{"compound": "Mo4Ta3", "space_group": "I4/mmm", "method": "DFT (r2SCAN)", "net magnetic moment μ [μ_B/atom]": 0.00}
{"compound": "BiSe2", "space_group": "C2/m", "method": "vdW-DF-cx", "net magnetic moment μ [μ_B/atom]": 0.00}
{"compound": "V7IrCa12O32", "space_group": "P1", "method": "DFT (r2SCAN)", "net magnetic moment μ [μ_B/atom]": 0.00}
{"compound": "V3CaO6", "space_group": "P42/nmc", "method": "DFT (r2SCAN)", "net magnetic moment μ [μ_B/atom]": 0.50}
{"compound": "Ru3LuB2", "space_group": "P6/mmm", "method": "DFT (PBEsol)", "net magnetic moment μ [μ_B/atom]": 0.00}
{"compound": "Bi7OsSb24S48", "space_group": "P1", "method": "r²SCAN+rVV10", "remark": "the magnetic order is undecided", "net magnetic moment μ [μ_B/atom]": 0.01}
{"compound": "defect chalcopyrite Al2ZnSe4", "method": "DFT (r2SCAN)", "net magnetic moment μ [μ_B/atom]": 0.00}
{"compound": "orthorhombic CuS", "space_group": "Cmcm", "method": "DFT (r2SCAN)", "net magnetic moment μ [μ_B/atom]": 0.00}